## ML ZrS₃ supported on Pd (110)
r2SCAN+rVV10 with HSE06 band edges results
remark: the sheet didn't stay whole; this method failed a lab check: a barrier's change between two contacts, against spectra
n-type Schottky barrier height: 0.492 eV
p-type Schottky barrier height: 1.532 eV

## tetragonal SnO₂ (100) with a tetragonal BaTiO₃ (110) overlayer
r2SCAN+rVV10 with HSE06 band edges results
valence band offset (BaTiO₃ relative to SnO₂): 0.58 eV
conduction band offset (BaTiO₃ relative to SnO₂): 1.01 eV

## C15 YNi₂ (100)/orthorhombic Ca₂Sn (001)
r2SCAN+rVV10 results
remark: this method failed a lab check: work of separation
work of separation W_sep: 1.92 J m-2

## crystalline Ni₃Cu on amorphous Al₂O₃, interfacial oxygen 7 nm⁻²
r2SCAN meta-GGA results
remark: a learned potential made the glass
vacuum work function of the electrode cleaved from the insulator: 6.222 eV
unrelaxed W_sep: 2.077 J m-2

## P4/nmm ZrSiSe(001) on P2/c ZnWO4(110)
r2SCAN+rVV10 results
remark: this method failed a lab check: work of separation
work of separation W_sep: 0.28 J m-2

## cubic SnTe (100)/orthorhombic BaTiO₃ (100)
r2SCAN+rVV10 results
work of separation W_sep: 0.60 J m-2
smallest cross-interface atomic separation: 2.04 Å
interfacial dipole energy: 2.28 eV

## ML Bi₂Se₃ supported on Ru (101̄0)
r2SCAN+rVV10 with HSE06 band edges results
remark: the sheet didn't stay whole; this method failed a lab check: a barrier's change between two contacts, against spectra
p-type Schottky barrier height: 1.382 eV

## Pm-3m ZrRu(110) on Cc Cu2SnS3(010)
r2SCAN+rVV10 with HSE06 band edges results
remark: this method failed a lab check: a barrier's change between two metals on one substrate
n-type Schottky barrier height: -0.25 eV
p-type Schottky barrier height: 0.85 eV

## orthorhombic Nb₅B₆ (010)/tetragonal ZrO₂ (001)
r2SCAN+rVV10 results
smallest cross-interface atomic separation: 2.02 Å
interfacial dipole energy: -0.46 eV

## tetragonal TiAl₃ (112)/rhombohedral LiTaO₃ (112̄0)
r2SCAN+rVV10 results
remark: this method failed a lab check: work of separation
work of separation W_sep: 1.48 J m-2

## L21 Co₂FeAl (100)/fcc Cu (100)
r2SCAN+rVV10 results
work of separation W_sep: 3.24 J m-2
smallest cross-interface atomic separation: 2.32 Å
work function difference (Co₂FeAl minus Cu): -0.38 eV

## tetragonal CdZnTe₂ (112) [zincblende (110)] with a zinc-blende ZnTe (110) overlayer
r2SCAN+rVV10 with dielectric-dependent hybrid r2SCAN band edges results
remark: not checked against measurements
valence band offset (ZnTe relative to CdZnTe₂): 0.02 eV
conduction band offset (ZnTe relative to CdZnTe₂): 0.51 eV

## largely disordered CdNi on amorphous ZrO₂, interfacial oxygen 4.5 nm⁻²
r2SCAN meta-GGA results
remark: a learned potential made the glass
vacuum work function of the electrode cleaved from the insulator: 4.877 eV

## interface of In₀.₈₁₂₅Ga₀.₁₈₇₅As with InAs, (001) orientation, at the in-plane lattice constant of GaP₀.₁₈₇₅Sb₀.₈₁₂₅
HSE06 with spin–orbit coupling results
conduction band offset (InAs relative to In₀.₈₁₂₅Ga₀.₁₈₇₅As): -0.038 eV
valence band offset (In₀.₈₁₂₅Ga₀.₁₈₇₅As relative to InAs): -0.048 eV
theoretical Eg(In₀.₈₁₂₅Ga₀.₁₈₇₅As): 0.402 eV
theoretical Eg(InAs): 0.315 eV

## interface of Zn₀.₅Mg₀.₅S₀.₁₂₅Se₀.₈₇₅ with In₀.₀₆₂₅Al₀.₉₃₇₅As, (110) orientation, at the in-plane lattice constant of GaAs
HSE06 with spin–orbit coupling results
remark: this method failed a lab check: barrier for electrons
conduction band offset (In₀.₀₆₂₅Al₀.₉₃₇₅As relative to Zn₀.₅Mg₀.₅S₀.₁₂₅Se₀.₈₇₅): -0.029 eV

## Pt (001) on MgWO₄ (010)
r2SCAN+rVV10 results
interface spacing: 2.23 Å